Relaxed structures from a DFT study of these cases:
- an N vacancy with added 2 H near the interface of Si3N4 on the polar faces of GaN
- an N vacancy near the interface of Si3N4 on the polar faces of GaN

They can include metastable forms and reference structures, such as a clean host or a free molecule. Learned potentials proposed many of the starting structures, and made any amorphous part.

A periodic cell (Ga75H23N145Si50, net moment 1 μB), relaxed in r2SCAN:
293
Lattice="11.4786 0 0 -0.4415 11.4701 0 -0.2932 -0.2245 23.9293" pbc="T T T"
N 10.172 1.243 0.44
N 0.049 6.628 0.541
N 9.194 4.404 0.685
N 1.694 0.441 0.833
N 6.994 1.978 0.804
N 3.846 2.721 0.841
N 0.777 3.575 0.838
N 6.137 4.992 0.773
N 2.162 8.857 0.807
N 10.543 9.643 0.768
N 4.311 11.107 0.773
N 3.083 5.786 0.888
N 8.334 7.338 0.889
N 5.274 8.091 0.867
N 7.433 10.45 0.977
Ga 8.743 2.502 1.253
Ga 10.155 7.843 1.333
Ga 9.249 10.988 1.313
Ga 0.413 1.688 1.358
Ga 5.695 3.182 1.417
Ga 10.959 4.876 1.421
Ga 4.773 6.282 1.431
Ga 1.795 7.032 1.37
Ga 7.044 8.639 1.44
Ga 3.91 9.351 1.447
Ga 0.844 10.191 1.371
Ga 6.529 0.288 1.46
Ga 3.377 0.909 1.456
Ga 2.597 4.093 1.475
Ga 7.858 5.558 1.46
N 0.363 1.75 3.334
N 8.797 2.504 3.271
N 10.972 4.831 3.34
N 10.134 7.847 3.29
N 7.081 8.632 3.338
N 0.814 10.132 3.344
N 9.234 10.949 3.287
N 6.532 0.193 3.408
N 3.476 0.956 3.407
N 5.656 3.274 3.377
N 2.584 4.018 3.416
N 7.882 5.547 3.375
N 4.841 6.375 3.435
N 1.706 7.088 3.354
N 3.888 9.387 3.365
Ga 5.297 8.186 3.929
Ga 1.681 0.454 3.986
Ga 10.098 1.242 3.992
Ga 7.013 1.996 3.966
Ga 3.904 2.739 4.036
Ga 0.813 3.515 4.001
Ga 9.215 4.265 3.986
Ga 6.111 5.043 4.037
Ga 3.043 5.822 4.012
Ga -0.04 6.598 4.016
Ga 8.376 7.337 3.974
Ga 2.109 8.866 4.009
Ga 10.534 9.65 3.964
Ga 7.474 10.424 3.991
Ga 4.338 11.156 4.055
H 5.702 8.627 5.458
N 7 1.953 5.935
N 9.21 4.256 5.936
N 8.408 7.304 5.914
N 10.499 9.645 5.924
N 7.466 10.39 5.949
N 1.676 0.455 5.96
N 10.09 1.217 5.955
N 3.898 2.724 5.986
N 0.803 3.498 5.955
N 6.117 5 5.971
N 3.025 5.768 5.969
N -0.052 6.56 5.96
N 2.017 8.879 5.952
N 4.322 11.122 6.002
H 4.38 7.867 6.44
Ga 7.058 8.546 6.545
Ga 6.556 0.162 6.596
Ga 3.433 0.955 6.629
Ga 0.37 1.728 6.627
Ga 8.754 2.477 6.588
Ga 5.672 3.211 6.602
Ga 2.567 4.001 6.61
Ga 10.974 4.775 6.591
Ga 7.882 5.545 6.562
Ga 1.719 7.065 6.595
Ga 10.131 7.865 6.592
Ga 3.739 9.383 6.634
Ga 0.752 10.164 6.623
Ga 9.203 10.908 6.608
Ga 4.797 6.251 6.693
N 8.752 2.484 8.541
N 10.988 4.779 8.545
N 7.875 5.552 8.501
N 1.714 7.077 8.54
N 10.102 7.894 8.544
N 6.981 8.616 8.501
N 6.538 0.178 8.559
N 3.436 0.956 8.583
N 0.38 1.715 8.601
N 5.663 3.216 8.553
N 2.565 3.999 8.569
N 4.774 6.237 8.629
N 3.87 9.36 8.568
N 0.801 10.142 8.596
N 9.204 10.9 8.57
Ga 9.201 4.289 9.13
Ga -0.061 6.59 9.139
Ga 8.325 7.34 9.117
Ga 5.218 8.062 9.129
Ga 10.078 1.216 9.199
Ga 6.989 1.959 9.191
Ga 3.891 2.739 9.227
Ga 0.823 3.499 9.25
Ga 6.136 4.987 9.185
Ga 2.99 5.776 9.226
Ga 2.113 8.848 9.236
Ga 7.433 10.384 9.183
Ga 4.312 11.137 9.187
Ga 1.697 0.433 9.291
Ga 10.531 9.669 9.287
N 8.338 7.367 11.032
N 10.058 1.233 11.139
N 9.195 4.331 11.054
N 6.144 4.966 11.131
N -0.065 6.626 11.059
N 5.239 8.039 11.072
N 4.272 11.086 11.121
N 6.99 1.947 11.16
N 3.892 2.746 11.182
N 0.822 3.515 11.248
N 2.991 5.789 11.166
N 2.136 8.823 11.188
N 7.423 10.383 11.155
N 1.712 0.419 11.274
N 10.547 9.733 11.319
Ga 6.473 0.143 11.72
Ga 8.77 2.555 11.701
Ga 10.956 4.858 11.657
Ga 7.871 5.613 11.724
Ga 4.793 6.241 11.703
Ga 10.086 7.888 11.731
Ga 6.992 8.577 11.7
Ga 5.665 3.201 11.787
Ga 1.667 7.041 11.827
Ga 3.927 9.272 11.75
Ga 3.484 0.954 11.874
Ga 0.343 1.701 11.861
Ga 2.597 4.039 11.936
Ga 9.12 10.99 11.868
Ga 0.921 10.095 12.016
H 0.199 1.508 13.398
H 3.759 1.109 13.454
N 6.103 -0.015 13.552
N 8.946 2.943 13.554
N 10.794 5.193 13.589
N 8.083 5.769 13.639
N 5.011 6.094 13.602
N 9.997 7.813 13.63
N 6.983 8.274 13.592
N 1.401 7.119 13.747
N 4.058 8.671 13.744
N 2.952 4.264 13.806
N 9.027 -0.017 13.934
N 5.579 3.122 13.872
H -0.013 4.529 14.007
N 1.568 9.807 13.962
H 6.552 3.371 14.091
Si 9.151 4.565 14.086
H 4.264 9.61 14.123
Si 8.401 7.413 14.15
Si 5.496 7.601 14.194
Si -0.219 6.83 14.268
Si 4.558 4.64 14.358
H 0.449 2.652 14.455
Si 2.385 8.328 14.485
H 9.326 10.955 14.481
Si 5.6 1.317 14.58
Si 6.962 11.162 14.62
Si 8.837 1.704 14.713
N 0.553 3.391 15.157
N 7.258 1.362 15.281
Si 2.178 3.895 15.273
Si 0.898 10.591 15.255
N 1.525 0.798 15.507
N 10.674 10.637 15.68
N 9.205 4.319 15.754
N 4.659 0.448 15.909
N 10.098 1.827 15.912
N 3.371 2.729 15.855
N 5.696 7.639 15.906
N 8.472 7.851 15.857
N 6.593 10.163 15.929
N -0.385 6.781 16.017
N 4.715 4.824 16.089
Si 10.615 3.451 16.177
N 2.808 8.034 16.173
Si -0.099 0.798 16.282
Si 3.024 1.167 16.284
H 9.047 5.11 16.364
N 1.958 5.247 16.4
Si 7.041 8.577 16.442
Si 9.809 7.578 16.899
Si 4.38 7.919 16.902
N 1.294 10.022 16.898
Si 5.276 10.855 16.921
Si 4.544 3.333 16.983
H 6.429 2.053 17.063
Si 3.454 5.386 17.203
Si 0.506 5.745 17.154
Si -0.358 10.191 17.3
N 4.254 9.568 17.534
N 11.078 4.201 17.616
Si 2.516 9.16 17.604
N 5.704 2.354 17.721
H 6.817 6.035 17.84
N 2.598 1.343 17.932
N 10.308 8.908 17.941
N -0.139 0.309 18.005
N 9.403 6.427 18.09
N 4.071 6.69 18.103
N 6.863 0.113 18.172
N 3.503 3.995 18.2
N 7.093 8.757 18.154
H 2.051 0.604 18.347
N 0.614 6.741 18.589
H 8.75 2.131 18.654
Si 7.934 5.982 18.797
Si 2.677 2.725 18.937
Si 7.381 10.352 18.879
N 9.649 2.197 19.125
Si 10.07 3.878 19.056
Si 5.925 1.269 19.151
N 8.363 4.418 19.342
N 2.115 8.844 19.339
Si 10.37 0.677 19.422
Si 10.575 6.503 19.371
N 8.987 10.663 19.505
Si 10.12 9.289 19.645
Si 6.51 8.117 19.72
Si 4.285 6.27 19.826
N 4.985 -0.068 19.95
Si 1.614 7.262 19.943
N 1.302 3.021 19.964
N 3.817 2.3 20.125
N 10.937 4.971 20.078
N 5.437 4.897 20.17
N 7.508 6.855 20.249
N 2.574 5.854 20.274
N 9.913 7.763 20.317
N 4.902 7.917 20.275
N 6.647 9.748 20.315
N 6.407 2.468 20.373
Si 7.123 4.032 20.442
N 2.15 0.315 20.511
Si 1.134 4.648 20.613
N -0.019 9.884 20.6
Si 1.727 10.06 20.586
Si 3.784 0.74 20.795
Si 4.903 3.364 20.759
Si 4.79 9.734 20.802
N 10.998 0.932 21.137
Si 1.138 1.594 21.056
H -0.38 10.697 21.116
Si 8.707 7.368 21.466
H 0.174 8.23 21.524
N 0.717 7.366 21.565
N 3.149 9.876 21.678
Si 7.273 10.089 21.91
N 8.374 0.285 22.139
N 7.372 4.299 22.181
N 0.789 4.828 22.323
N 8.222 8.746 22.313
N 4.525 3.639 22.418
N 9.559 6.023 22.362
N 5.541 10.149 22.401
H 7.568 0.83 22.467
N 4.089 0.944 22.47
Si 9.813 1.26 22.499
N 1.685 2.3 22.539
N 10.133 3.035 22.518
H 5.508 6.122 22.565
Si -0.149 6.235 22.649
Si 8.98 4.394 22.838
Si 5.794 4.725 22.949
Si 3.436 2.407 23.049
Si 0.393 3.353 23.045
Si 4.064 10.835 22.954
H 1.909 8.615 23.714
H 10.17 9.404 23.676
H 8.018 7.209 23.802
H 4.981 7.885 23.774
H 6.962 10.232 23.915

A periodic cell (Ga75H23N145Si50, charge -1), relaxed in r2SCAN:
293
Lattice="11.4786 0 0 -0.4415 11.4701 0 -0.2932 -0.2245 23.9293" pbc="T T T"
H 7.263 10.209 0.037
N 10.153 1.221 0.446
N 0.027 6.627 0.547
N 9.183 4.399 0.682
N 6.137 4.964 0.749
N 1.674 0.43 0.82
N 6.998 1.947 0.775
N 3.836 2.717 0.826
N 0.76 3.561 0.835
N 3.043 5.774 0.823
N 2.143 8.853 0.798
N 10.527 9.63 0.784
N 4.298 11.105 0.756
N 8.289 7.359 0.944
N 5.254 8.071 0.878
N 7.409 10.369 1.023
Ga 8.734 2.49 1.259
Ga 9.219 10.957 1.334
Ga 6.533 0.256 1.442
Ga 3.358 0.905 1.442
Ga 0.396 1.674 1.365
Ga 5.697 3.151 1.401
Ga 10.95 4.871 1.425
Ga 4.743 6.241 1.381
Ga 1.786 7.03 1.371
Ga 10.126 7.836 1.362
Ga 3.896 9.346 1.436
Ga 0.831 10.183 1.385
Ga 2.583 4.093 1.466
Ga 7.846 5.555 1.46
Ga 6.966 8.591 1.614
N 0.347 1.743 3.337
N 8.797 2.493 3.267
N 5.661 3.229 3.35
N 10.977 4.834 3.34
N 4.823 6.259 3.328
N 10.103 7.841 3.315
N 3.882 9.404 3.329
N 9.201 10.92 3.307
N 6.535 0.178 3.39
N 3.454 0.966 3.382
N 2.573 4.012 3.403
N 7.89 5.534 3.371
N 1.712 7.097 3.353
N 0.802 10.13 3.355
N 6.943 8.572 3.524
Ga 1.674 0.455 3.99
Ga 10.085 1.221 4
Ga 7.015 1.97 3.97
Ga 3.903 2.741 4.023
Ga 0.813 3.511 4.005
Ga 9.224 4.255 3.987
Ga 6.122 4.995 4.011
Ga 3.048 5.81 4.012
Ga -0.035 6.606 4.025
Ga 8.349 7.314 4.048
Ga 5.128 8.031 4.029
Ga 2.13 8.883 4.021
Ga 10.525 9.641 3.986
Ga 7.434 10.394 4.05
Ga 4.327 11.174 4.028
H 4.304 8.101 5.409
N 7.031 1.926 5.934
N 9.268 4.239 5.933
N 6.207 4.907 5.931
N 10.528 9.647 5.941
N 1.674 0.479 5.961
N 10.101 1.203 5.96
N 3.907 2.782 5.969
N 0.852 3.525 5.958
N 3.142 5.856 5.965
N 0.006 6.582 5.968
N 8.448 7.289 5.963
N 2.093 8.93 5.977
N 7.453 10.331 5.979
N 4.294 11.29 5.96
Ga 5.07 6.405 6.536
Ga 6.557 0.138 6.587
Ga 3.416 1.034 6.618
Ga 0.378 1.751 6.623
Ga 8.772 2.469 6.583
Ga 5.698 3.192 6.587
Ga 2.63 4.089 6.598
Ga 11.017 4.794 6.589
Ga 7.931 5.517 6.551
Ga 1.793 7.107 6.59
Ga 10.154 7.867 6.607
Ga 6.914 8.405 6.619
H 5.393 9.152 6.598
Ga 3.836 9.521 6.613
Ga 0.781 10.181 6.633
Ga 9.19 10.879 6.609
N 8.766 2.488 8.54
N 5.679 3.228 8.545
N 11.007 4.791 8.546
N 7.904 5.552 8.498
N 4.813 6.295 8.541
N 1.734 7.096 8.539
N 6.545 0.178 8.56
N 3.442 0.984 8.581
N 0.394 1.738 8.602
N 2.592 4.032 8.561
N 10.133 7.901 8.562
N 7.035 8.608 8.585
N 3.855 9.371 8.579
N 0.809 10.165 8.607
N 9.219 10.909 8.576
Ga 9.219 4.291 9.124
Ga 6.143 5.02 9.139
Ga -0.031 6.6 9.136
Ga 8.36 7.338 9.132
Ga 5.241 8.094 9.124
Ga 10.094 1.223 9.192
Ga 6.999 1.963 9.179
Ga 3.908 2.763 9.214
Ga 0.85 3.522 9.235
Ga 3.047 5.816 9.178
Ga 2.12 8.866 9.235
Ga 7.449 10.382 9.179
Ga 4.313 11.149 9.177
Ga 1.71 0.454 9.289
Ga 10.544 9.68 9.286
N 10.074 1.241 11.139
N 9.21 4.334 11.054
N 6.154 4.985 11.103
N 3.015 5.806 11.14
N -0.047 6.633 11.063
N 8.363 7.366 11.052
N 5.247 8.054 11.079
N 4.279 11.102 11.119
N 7.001 1.955 11.157
N 3.905 2.763 11.176
N 0.838 3.529 11.24
N 2.141 8.835 11.196
N 7.438 10.394 11.162
N 1.728 0.435 11.284
N 10.56 9.743 11.328
Ga 10.969 4.867 11.649
Ga 6.485 0.15 11.71
Ga 8.78 2.56 11.695
Ga 7.881 5.616 11.714
Ga 4.808 6.255 11.69
Ga 10.104 7.895 11.735
Ga 7.006 8.583 11.69
Ga 3.934 9.284 11.742
Ga 5.681 3.222 11.765
Ga 1.686 7.048 11.817
Ga 3.503 0.974 11.861
Ga 0.356 1.718 11.855
Ga 2.612 4.061 11.914
Ga 9.131 10.998 11.862
Ga 0.93 10.107 12.014
H 0.204 1.532 13.394
N 6.101 -0.026 13.542
H 3.831 1.144 13.457
N 8.948 2.946 13.552
N 10.797 5.196 13.588
N 8.085 5.77 13.637
N 5.015 6.098 13.595
N 10.003 7.816 13.636
N 6.987 8.277 13.59
N 1.407 7.12 13.745
N 4.06 8.675 13.747
N 2.951 4.271 13.796
N 9.022 -0.008 13.94
N 5.58 3.134 13.859
H -0.011 4.531 14.001
N 1.571 9.81 13.967
H 6.551 3.377 14.09
Si 9.153 4.567 14.08
Si 8.403 7.414 14.145
H 4.267 9.614 14.122
Si 5.498 7.605 14.187
Si 4.559 4.645 14.345
Si -0.214 6.831 14.266
H 0.445 2.653 14.449
Si 5.57 1.313 14.548
Si 2.388 8.331 14.48
H 9.319 10.961 14.484
Si 6.954 11.169 14.615
Si 8.825 1.708 14.71
N 0.551 3.388 15.154
N 7.24 1.367 15.268
Si 2.175 3.898 15.261
Si 0.893 10.588 15.257
N 1.514 0.796 15.504
N 9.205 4.322 15.749
N 10.668 10.633 15.683
N 3.364 2.727 15.843
N 4.646 0.44 15.9
N 10.089 1.828 15.912
N 5.694 7.639 15.903
N 8.47 7.853 15.856
N 6.587 10.165 15.925
N -0.386 6.782 16.018
N 4.708 4.823 16.08
Si 10.612 3.45 16.172
N 2.803 8.033 16.173
Si -0.109 0.796 16.28
Si 3.015 1.165 16.276
H 9.049 5.115 16.357
N 1.952 5.247 16.395
Si 7.038 8.579 16.437
Si 9.806 7.578 16.898
Si 4.377 7.918 16.898
N 1.29 10.023 16.902
Si 5.268 10.854 16.912
H 6.413 2.043 17.044
Si 4.536 3.331 16.971
Si 3.449 5.385 17.195
Si 0.5 5.744 17.154
Si -0.363 10.191 17.304
N 4.25 9.566 17.532
N 11.073 4.2 17.613
Si 2.512 9.156 17.602
N 5.693 2.348 17.707
H 6.812 6.039 17.834
N 2.584 1.346 17.922
N 10.304 8.907 17.944
N -0.148 0.309 18.005
N 9.397 6.429 18.09
N 4.066 6.687 18.098
N 6.857 0.111 18.167
N 3.496 3.993 18.19
N 7.088 8.757 18.151
H 2.038 0.606 18.337
H 8.746 2.128 18.641
N 0.605 6.737 18.592
Si 7.926 5.983 18.793
Si 2.666 2.726 18.928
Si 7.372 10.351 18.877
Si 10.06 3.877 19.049
Si 5.915 1.266 19.14
N 9.641 2.196 19.12
N 8.354 4.415 19.327
N 2.106 8.839 19.336
Si 10.361 0.676 19.423
Si 10.565 6.504 19.375
N 8.978 10.663 19.505
Si 10.109 9.287 19.647
Si 6.503 8.117 19.719
Si 4.278 6.267 19.821
N 4.974 -0.072 19.938
Si 1.605 7.258 19.945
N 1.293 3.021 19.959
N 3.81 2.296 20.108
N 10.923 4.967 20.076
N 5.431 4.893 20.155
N 7.498 6.851 20.246
N 2.567 5.851 20.272
N 9.897 7.762 20.322
N 4.895 7.915 20.269
N 6.64 9.747 20.314
N 6.398 2.464 20.356
Si 7.118 4.024 20.431
N 2.138 0.314 20.499
Si 1.119 4.644 20.615
N -0.028 9.88 20.599
Si 1.718 10.058 20.58
Si 4.895 3.361 20.744
Si 3.773 0.736 20.782
Si 4.779 9.732 20.797
N 10.987 0.926 21.136
Si 1.126 1.591 21.052
H -0.387 10.695 21.114
Si 8.691 7.362 21.476
H 0.164 8.224 21.524
N 0.704 7.359 21.564
N 3.137 9.876 21.667
Si 7.255 10.092 21.918
N 8.361 0.278 22.152
N 7.369 4.287 22.165
N 0.767 4.822 22.321
N 8.195 8.738 22.319
N 4.517 3.634 22.4
N 9.544 6.018 22.364
N 5.526 10.146 22.395
H 7.57 0.805 22.544
N 4.077 0.943 22.454
Si 9.802 1.248 22.511
N 1.675 2.298 22.529
N 10.122 3.023 22.519
H 5.508 6.108 22.553
Si -0.164 6.231 22.66
Si 8.97 4.385 22.84
Si 5.794 4.709 22.936
Si 4.051 10.835 22.948
Si 3.427 2.406 23.038
Si 0.379 3.344 23.046
H 1.88 8.613 23.705
H 10.159 9.391 23.693
H 5.04 7.904 23.79
H 7.929 7.313 23.867

A periodic cell (Ga75H23N145Si50, charge +3), relaxed in r2SCAN:
293
Lattice="11.4786 0 0 -0.4415 11.4701 0 -0.2932 -0.2245 23.9293" pbc="T T T"
H 7.235 10.323 0.052
N 10.161 1.243 0.44
N 0.032 6.634 0.552
N 9.189 4.403 0.686
N 6.991 1.997 0.812
N 3.829 2.719 0.84
N 0.758 3.573 0.835
N 6.12 5.001 0.765
N 10.533 9.637 0.784
N 4.299 11.094 0.796
N 1.681 0.434 0.857
N 3.056 5.786 0.913
N 8.304 7.343 0.928
N 5.256 8.087 0.895
N 2.174 8.866 0.851
N 7.411 10.417 1.047
Ga 8.748 2.507 1.215
Ga 0.405 1.693 1.332
Ga 10.135 7.836 1.326
Ga 9.239 10.993 1.265
Ga 6.509 0.302 1.395
Ga 3.369 0.911 1.44
Ga 5.67 3.196 1.374
Ga 10.951 4.882 1.407
Ga 7.844 5.541 1.437
Ga 4.754 6.274 1.406
Ga 1.772 7.04 1.355
Ga 0.835 10.186 1.373
Ga 2.572 4.082 1.45
Ga 6.998 8.611 1.488
Ga 3.922 9.345 1.504
N 0.386 1.767 3.326
N 8.797 2.493 3.269
N 10.964 4.839 3.34
N 10.091 7.847 3.311
N 9.266 10.985 3.276
N 6.485 0.286 3.373
N 3.468 0.955 3.405
N 5.613 3.304 3.353
N 2.561 4.009 3.406
N 7.87 5.483 3.37
N 4.791 6.333 3.426
N 1.681 7.102 3.357
N 6.943 8.367 3.414
N 0.798 10.128 3.363
N 3.919 9.368 3.453
Ga 6.979 2.108 3.929
H 7.318 9.146 3.934
Ga 1.679 0.456 3.974
Ga 10.157 1.305 3.986
Ga 3.88 2.743 4.018
Ga 0.806 3.529 3.991
Ga 9.226 4.244 3.975
Ga 6.086 5.043 4.007
Ga 2.996 5.804 3.952
Ga -0.054 6.603 4.01
Ga 8.405 7.201 4
Ga 2.1 8.87 4.004
Ga 10.524 9.639 3.974
Ga 4.326 11.179 4.049
Ga 7.568 10.974 4.061
Ga 5.159 8.057 4.154
N 6.997 2.01 5.913
N 9.206 4.284 5.936
N 3.002 5.819 5.936
N 8.281 7.372 5.949
N 10.508 9.642 5.937
N 7.432 10.471 5.894
N 1.673 0.459 5.958
N 10.082 1.222 5.951
N 3.894 2.756 5.976
N 0.797 3.516 5.953
N 6.117 5.043 5.962
N -0.092 6.592 5.966
N 2.115 8.877 5.96
N 4.335 11.182 5.994
Ga 6.852 8.664 6.352
Ga 6.529 0.257 6.619
Ga 3.412 0.996 6.631
Ga 0.371 1.737 6.633
Ga 8.756 2.497 6.583
Ga 5.659 3.238 6.605
Ga 2.552 4.013 6.608
Ga 10.973 4.79 6.596
Ga 7.885 5.558 6.564
Ga 4.737 6.171 6.622
Ga 1.688 7.091 6.595
Ga 10.072 7.883 6.598
Ga 3.787 9.477 6.633
Ga 0.778 10.167 6.63
Ga 9.225 10.911 6.626
N 6.758 8.773 8.319
H 7.344 7.95 8.405
N 8.749 2.462 8.529
N 5.663 3.252 8.547
N 10.994 4.781 8.548
N 7.896 5.534 8.505
N 4.795 6.3 8.526
N 1.746 7.092 8.529
N 3.841 9.38 8.53
N 6.528 0.21 8.556
N 3.432 0.975 8.576
N 0.376 1.721 8.598
N 2.573 4.019 8.559
N 10.157 7.891 8.551
N 0.79 10.149 8.592
N 9.197 10.883 8.566
Ga 9.233 4.214 9.148
Ga 10.084 1.207 9.214
Ga 6.98 1.989 9.214
Ga 3.891 2.753 9.24
Ga 6.132 5.013 9.195
Ga 3.006 5.786 9.221
Ga 0.025 6.567 9.158
Ga 5.118 8.096 9.159
Ga 7.428 10.438 9.194
Ga 4.3 11.165 9.2
Ga 1.695 0.442 9.301
Ga 0.835 3.498 9.267
Ga 8.708 7.016 9.328
Ga 2.092 8.868 9.25
Ga 10.539 9.686 9.331
N 10.053 1.23 11.14
N 9.192 4.338 11.058
N 6.134 4.98 11.122
N 3.005 5.796 11.147
N -0.06 6.628 11.065
N 8.359 7.355 11.091
N 5.237 8.044 11.061
N 7.421 10.379 11.138
N 4.271 11.087 11.116
N 6.989 1.958 11.162
N 3.891 2.751 11.179
N 0.824 3.519 11.248
N 2.143 8.828 11.186
N 1.707 0.419 11.261
N 10.548 9.742 11.333
Ga 6.467 0.153 11.735
Ga 8.771 2.553 11.725
Ga 10.961 4.856 11.689
Ga 4.788 6.247 11.733
Ga 6.985 8.584 11.711
Ga 5.656 3.201 11.811
Ga 7.848 5.584 11.792
Ga 1.68 7.044 11.846
Ga 10.131 7.91 11.8
Ga 3.926 9.285 11.788
Ga 3.472 0.958 11.887
Ga 0.345 1.699 11.872
Ga 9.115 10.998 11.911
Ga 2.601 4.042 11.954
Ga 0.938 10.106 12.048
H 3.686 1.086 13.45
H 0.202 1.494 13.401
N 6.11 -0.002 13.558
N 8.951 2.945 13.561
N 10.799 5.189 13.605
N 5.021 6.096 13.609
N 6.991 8.265 13.583
N 8.086 5.763 13.67
N 10.007 7.81 13.664
N 4.067 8.678 13.745
N 2.957 4.274 13.809
N 1.407 7.118 13.75
N 9.038 -0.028 13.929
N 5.587 3.123 13.875
H -0.011 4.519 14.031
N 1.571 9.806 13.959
H 6.559 3.376 14.096
Si 9.161 4.559 14.118
H 4.27 9.61 14.143
Si 8.406 7.414 14.178
Si 5.502 7.603 14.212
Si -0.206 6.821 14.3
Si 4.561 4.642 14.377
H 0.461 2.643 14.478
Si 2.389 8.327 14.5
H 9.339 10.95 14.49
Si 5.629 1.324 14.616
Si 6.971 11.157 14.631
Si 8.853 1.706 14.727
N 0.558 3.396 15.161
N 7.28 1.358 15.293
Si 2.182 3.898 15.286
Si 0.901 10.591 15.26
N 1.531 0.798 15.507
N 10.676 10.633 15.677
N 9.211 4.307 15.776
N 4.67 0.453 15.911
N 10.113 1.824 15.913
N 3.382 2.732 15.853
N 5.701 7.641 15.914
N 8.472 7.851 15.871
N 6.597 10.16 15.934
N -0.381 6.774 16.035
N 4.72 4.827 16.099
Si 10.628 3.446 16.199
N 2.814 8.034 16.174
Si -0.09 0.791 16.291
Si 3.029 1.17 16.287
H 9.04 5.09 16.395
N 1.961 5.25 16.408
Si 7.044 8.578 16.465
Si 9.81 7.573 16.917
Si 4.382 7.919 16.914
N 1.293 10.013 16.895
Si 5.28 10.854 16.934
Si 4.549 3.333 16.997
H 6.445 2.062 17.093
Si 3.455 5.386 17.216
Si 0.511 5.739 17.176
Si -0.36 10.182 17.302
N 4.253 9.569 17.538
N 11.087 4.198 17.634
Si 2.517 9.163 17.615
N 5.705 2.353 17.737
N 2.6 1.343 17.934
H 6.811 6.037 17.858
N -0.136 0.302 18.008
N 10.307 8.904 17.95
N 9.4 6.422 18.103
N 4.072 6.691 18.113
N 6.859 0.107 18.184
N 3.505 3.993 18.209
N 7.088 8.756 18.171
H 2.054 0.601 18.346
N 0.609 6.74 18.605
H 8.746 2.132 18.656
Si 7.929 5.981 18.812
Si 2.675 2.722 18.943
Si 7.378 10.35 18.896
N 9.646 2.195 19.125
Si 10.067 3.876 19.07
Si 5.922 1.261 19.167
N 2.114 8.846 19.347
Si 10.365 0.673 19.415
N 8.36 4.416 19.354
Si 10.569 6.504 19.387
N 8.984 10.661 19.513
Si 6.503 8.114 19.734
Si 10.116 9.289 19.654
Si 4.28 6.27 19.838
N 4.985 -0.079 19.972
N 1.302 3.021 19.973
Si 1.613 7.264 19.952
N 3.812 2.292 20.136
N 10.932 4.971 20.096
N 5.433 4.894 20.188
N 2.57 5.853 20.284
N 7.501 6.853 20.267
N 9.902 7.765 20.333
N 4.896 7.916 20.29
N 6.644 9.743 20.335
N 6.403 2.461 20.39
Si 7.116 4.027 20.444
N 2.147 0.31 20.519
Si 1.135 4.65 20.615
N -0.025 9.881 20.612
Si 1.718 10.056 20.593
Si 3.779 0.732 20.804
Si 4.898 3.358 20.764
Si 4.784 9.722 20.816
N 10.991 0.932 21.136
Si 1.133 1.591 21.053
H -0.385 10.693 21.127
Si 8.695 7.373 21.481
H 0.171 8.235 21.532
N 0.711 7.37 21.577
N 3.138 9.863 21.697
Si 7.263 10.085 21.929
N 8.364 0.28 22.152
N 7.361 4.303 22.187
N 0.785 4.831 22.333
H 7.548 0.848 22.403
N 4.514 3.636 22.426
N 9.549 6.028 22.38
N 8.207 8.74 22.357
N 5.535 10.136 22.433
N 4.075 0.932 22.489
Si 9.804 1.263 22.468
N 1.669 2.292 22.547
N 10.118 3.035 22.52
H 5.485 6.14 22.57
Si -0.159 6.237 22.638
Si 8.971 4.399 22.827
Si 5.779 4.737 22.926
Si 3.42 2.404 23.038
Si 0.379 3.353 23.033
Si 4.045 10.816 22.957
H 10.169 9.387 23.69
H 7.975 7.255 23.841
H 4.972 7.916 23.802
H 1.951 8.646 23.757
